F-43m ZnTe containing 2.8×10²⁰ cm⁻³ of P_Te defects (1.56% of Te sites) (non-SOC calculation, ordered array of charge-neutral dopants, undoped r2SCAN+rVV10 cell parameters) was studied in TASK on r²SCAN geometries (remark: not checked against measurements), where its rigid-band EV − EF of the undoped host at the same hole density equals 0.104 eV and its Fermi-level DOS of the undoped crystal in the rigid-band approximation (RBA) at the same hole density p equals 4.1e+21 per eV per cm³.

Within PBE0-D3(BJ)//ωB97X-D3(BJ), the gas-phase ion-pair formation e⁻ + Ti(NMe2)3(O2CH) → Ti(NMe2)3⁺ + O2CH⁻ + e⁻ (remark: not checked against measurements) is found to have a thermodynamic threshold (T = 0 K) of 7.06 eV.